* LaMn2B2 (space group I4/mmm): PBE theoretical density 6.24 g cm⁻³, atomization energy per atom 5.17 eV/atom, total DOS at the Fermi energy 0.42 per eV per atom
* KLaNbMoO6 (space group C2/m): r2SCAN V/N 13 Å³/atom
* Sr2PtGeO6 (space group I4/m): r2SCAN formation enthalpy -2.0 eV/atom
* CsCrCl3 (space group Cc): r2SCAN+U formation enthalpy -1.8 eV/atom
* Li7N2F (space group C2/c): PBE formation enthalpy -0.8 eV/atom
* LaMoN3 (space group R3c): r2SCAN+D4 net magnetic moment μ 0.0 μ_B/atom
* Mn2Pt3(CN)6 (space group P-31m): r2SCAN net magnetic moment μ 0.0 μ_B/atom
* orthorhombic YbH2: PBE theoretical density 8.69 g cm⁻³, ΔE vs. competing phases -10 meV per atom, atomization energy per atom 2.65 eV/atom [experiment: density 8.09 g/cm³ (orthorhombic)]